First-principles data

Task: estimate the DD-PBE0 on HSE06 geometries result for the (C_Al + N_O) complex in α-Al₂O₃ (charge -1, spin 1/2, about C1 symmetry, nucleus: Al with 6 O at 1.75 to 2.12 Å, 3.15 Å from the atom with the most spin) (remark: this charge is never the stable one; the isotropic part lacks core polarization).
Answer: isotropic ²⁷Al hyperfine coupling a 16.1 MHz and axial ²⁷Al hyperfine coupling b (A∥ = a + 2b) 1.36 MHz